{"compound": "Ba2Ag5AsSe5S", "space_group": "Cm", "method": "BEEF-vdW", "remark": "doubtful", "hole mass (harmonic mean over directions) [m_e]": 1.090}